Simulation summary

According to PET-OMat-S+D3(BJ) (machine-learned potential), BrTeY in P4/nmm has a formation energy of -1.69 eV/atom.

At the DFT (r2SCAN) level, Zn4AsPN6 in Cm shows a shortest distance from P to its first shell of neighbours of 1.620 Å and a longest distance from P to its first shell of neighbours of 1.717 Å.

According to DFT (r2SCAN), O$_{12}$PbSe$_4$Sn in P$\bar{1}$ has a density of 4.924 g/cm³, a mean distance to the nearest neighbour of 1.751 Å, a lattice constant a of 4.882 Å, a lattice constant b of 7.022 Å, a lattice constant c of 8.655 Å and a mean distance from Sn to its 6 nearest neighbours of 2.055 Å.

At the optPBE-vdW level, Ga2Al2AsBi3 in P3m1 shows a volume of 31.2 Å³/atom.

At the DFT (PBEsol) level, CuP$_3$Si$_2$ in Cm shows a computed band gap of 0.00 eV.

According to GW (G0W0 from PBEsol), CsKRb2Na4Te4 in I4mm has a computed band gap of 3.27 eV.

According to PBEsol+D3(BJ)-ATM, K3H2F in P-3m1 has a lowest optical phonon at the zone centre (negative if imaginary) of 80.76 cm⁻¹, a mean electronic relative permittivity of 2.571, a long-wavelength refractive index (mean over directions) of 1.603 and a birefringence (extraordinary less ordinary index) of -0.018.

According to DFT (PBEsol), GaAlB2N4 in R3m (at 6 GPa) has a lowest optical phonon at the zone centre (negative if imaginary) of 116.8 cm⁻¹, a mean lattice thermal conductivity at 300 K of 42.72 W/(m K), a lattice thermal conductivity across the c axis at 300 K of 52.35 W/(m K) and a mean lattice thermal conductivity at 300 K with a single isotope of each element of 44.77 W/(m K).

At the PET-OMat-S (machine-learned potential) level, GeIrPt$_2$ in Fmmm shows a lowest optical phonon at the zone centre (negative if imaginary) of 26.42 cm⁻¹.

According to SG4, Cu$_3$Mg$_2$Sc$_2$Zn in P$\bar{4}$m2 (cell parameters taken from Mg$_2$Sc$_2$Au$_3$Zn) has a density of states within about 0.2 eV of the Fermi level of 0.691 states/eV per atom.

At the EV93 level, Al$_2$GaInP$_4$ in Amm2 (+0.5% (001) biaxial strain) shows a computed smallest direct gap of 1.813 eV.

According to DFT (PBEsol), Hf$_3$O$_8$Sr$_2$ in C2/m (pressure: 3 GPa) (remark: without LO-TO splitting) has a highest zone-center phonon of 664 cm-1.

At the HSE06+D3(BJ) level, Pd$_3$PtS$_8$ in P$\bar{3}$m1 shows a computed band gap of 0.00 eV.

According to DFT (r2SCAN), Ca2MgTe2S in Immm has a highest zone-centre vibration of the computed cell of 268.6 cm⁻¹.

At the hybrid DFT (HSE06) level, ordered Sn$_{0.5}$Ge$_{0.5}$Pb$_2$ in P3m1 shows a density of states within about 0.4 eV of the Fermi level of 0.201 states/eV per atom, a shear modulus (Hill average) of 12.23 GPa, a Young's modulus (Hill average) of 32.80 GPa, an elastic constant C11 of 51.03 GPa, an elastic constant C12 of 21.86 GPa and an elastic constant C13 of 27.57 GPa.

At the DFT (PBEsol) level, AgCuSnY$_2$ in Amm2 (pressure: 2 GPa) (remark: without LO-TO splitting) shows a highest zone-center phonon of 200 cm-1.